Calculated properties

Formula & Space group & Functional & Result \\
\hline
trigonal Ga1 Rh12 Sb11 Se12(20-21) surface & P3, trigonal & r²SCAN+rVV10 & E_surf 1.33 J/m^2 \\
hexagonal C2 Pb1 S2 Ta3 & P63/mmc, hexagonal & r2SCAN & bulk modulus B0 138 GPa \\